r2SCAN predicts that KRuAs in P4/nmm has an average volume per atom of 30 Å³ per atom.

r²SCAN+rVV10 predicts that Rb₂LiAlH₆ in Fm3̄m, no. 225 has an average volume per atom of 13 Å³ per atom.